Computed values

Within DFT (PBEsol), hexagonal ScFrTe2 (P63/mmc) is found to have a computed E_gap of 0.7 eV.

orthorhombic InCuNO (Pmc21) was studied in hybrid DFT (HSE06) (remark: doubtful: a missing or small moment may come from starting with too little spin, or none), where its computed E_gap equals 0.0 eV.

Within r2SCAN+rVV10, orthorhombic Zr2NbCN2 (Imm2) is found to have a computed E_gap of 0.0 eV.

rhombohedral GaInNAs (R3m) (-3% biaxial strain in the (0001) plane, other dimensions held) was studied in hybrid DFT (HSE06), where its computed E_gap equals 0.0 eV.

CsRbCd2P2 (P4mm) (+1.6% biaxial strain in the (001) plane, other dimensions held) was studied in rev-vdW-DF2, where its computed E_gap equals 0.4 eV.

trigonal Ga4P3Sb (P3m1) was studied in rMS-RPBEl, where its computed E_gap equals 0.0 eV.

Within SOGGA, cubic NiRuHfSc (F-43m) is found to have a computed E_gap of 0.0 eV.

Within hybrid DFT (HSE06), orthorhombic Y2S3 (Fddd) is found to have a computed E_gap of 2.6 eV. As measured, Y2S3 (monoclinic, P21/m) has a band gap of 2.58 eV.